Computed values

SrMg3Au2 in No. 191 by r2SCAN => cell volume per atom 23 Å3/atom
La2Au17 in No. 166 by r2SCAN => principal component of the electric field gradient at the lanthanum site 2.77 ×10²¹ V/m², asymmetry parameter of the electric field gradient at La 0.00, La quadrupolar coupling constant CQ (absolute value) 13.8 MHz, highest La NQR frequency 2.96 MHz
calcium orthoborate (Ca3(BO3)2) in No. 2 by r2SCAN + spin-orbit coupling => spin-splitting energy ΔE (VB) 0.00 meV, spin-splitting coefficient αVB 0.00 eV Å, magnitude of the conduction-band spin splitting 0.00 meV, conduction-band spin-splitting coefficient α 0.00 eV Å
Mg2Pd3Ga2 in No. 12 by r2SCAN => real part of the dielectric function at 633 nm -14, ε″(633 nm) 13
Pd3In2P in No. 63 by r2SCAN => L* 78, a* coordinate in CIELAB color space 2, b* 5, CIELAB chroma C* 5
AuBrF2 in No. 12 by HSE06 => theoretical E_gap 2.7 eV
C15 CeNi2 by r2SCAN => free-carrier plasma energy without interband screening 2.93 eV, ħω of the lowest plasmon 13.66 eV, absorptance averaged over the solar spectrum in the opaque limit 36 %, fraction of daylight transmitted by a 10-nm-thick film 11 %, mean ε2 over 800–2500 nm (interband only, no Drude term) 60
Ba6Ag5Sn in Immm by r2SCAN => 5p-projected electron count per Sn site in the occupied bands 4.1, normalized first moment of the occupied Sn 5p projected density of states about EF -1.13 eV
Fe3At8 in C2/m by r2SCAN+rVV10 => minimum Fe–At interatomic distance 2.59 Å
BaAg8Zn4 in No. 139 by r2SCAN => imaginary part of the dielectric constant due to interband transitions at 0.5 eV 102, imaginary part of the dielectric constant due to interband transitions at 0.75 eV 51, imaginary part of the dielectric constant due to interband transitions at 1 eV 35, imaginary part of the dielectric constant due to interband transitions at 1.25 eV 33, imaginary part of the dielectric constant due to interband transitions at 1.5 eV 21, imaginary part of the dielectric constant due to interband transitions at 2 eV 11
La4O4Se2S in No. 38 by r2SCAN => effective mass of holes in the b direction 0.58 m₀, hole mass along the a-axis 1.7 m₀, hole effective mass along the c axis 4.3 m₀
Ba3Mg2Bi4 in No. 12 by r2SCAN+rVV10 => imaginary part of the dielectric constant due to interband transitions at 3 eV 16, imaginary part of the dielectric constant due to interband transitions at 5 eV 6.8
Ba3PtAu in No. 65 by r2SCAN => cell volume per atom 39 Å3/atom
NbNi9As2 in P4/mmm by r2SCAN => 4p-projected electron count per As site in the occupied bands 3.8, normalized first moment of the occupied As 4p projected density of states about EF -5.68 eV
CmSeCl in No. 62 by r2SCAN => cell volume per atom 24 Å3/atom
Te6O11Cl2 in No. 63 by r2SCAN+rVV10 => principal component of the electric field gradient at the chlorine site -4.97 ×10²¹ V/m², asymmetry parameter of the electric field gradient at Cl 0.28, Cl quadrupolar coupling constant CQ (absolute value) 9.83 MHz, highest Cl NQR frequency 4.98 MHz